Computed values

DFT-LDA gives cobalt boride (CoB) (Pnma, no. 62) ((001) in-plane biaxial strain of -0.8%) a density of states within about 0.2 eV of the Fermi level of 0.198 states/eV per atom.

PBEsol+D3(BJ) gives LuCdPO (R-3m) (remark: doubtful: it includes the strain energy of another functional's geometry) an energy of formation of -1.70 eV/atom.